First-principles data

Crystal & Symmetry & System & Functional & Remark & Electron effective mass [m₀] \\
\hline
K2AgSbCl6 & Fm-3m & - & PBEsol+D3 & - & 0.35 \\
Al2BiScO6 & R3, rhombohedral & - & SCAN & - & 0.61 \\
ZrGeHf4O12 & I222, orthorhombic & - & r²SCAN & - & 0.61 \\
W2S3Se & Pm & sheet, 1 layer & rev-vdW-DF2 & - & 0.33 \\
Mo2BiAgO8 & I-4, tetragonal & - & PBEsol+U & - & 1.52 \\
GeCrTe3 & R-3, rhombohedral & ultrathin sheet, 1 layer & r2SCAN+D3(BJ) & - & 0.34 \\
ordered Hf0.5Zr0.5Br4 & P2, monoclinic & - & SCAN & doubtful & 5.47 \\
PbGe3STe3 & Pm, monoclinic & - & GGA-PBE & - & 0.50 \\
ordered Cs0.5K0.5CdCl3 & Fm-3m, cubic & - & GGA-PBE & - & 0.25 \\
La4CrWO12 & Amm2 & - & PBEsol+U & doubtful & 2.51 \\
orthorhombic GeSe & - & ultrathin sheet, 3 layers & r2SCAN+rVV10 & - & 0.17 \\
Hf3S5Se & Cm, monoclinic & - & optB88-vdW & doubtful & 0.56 \\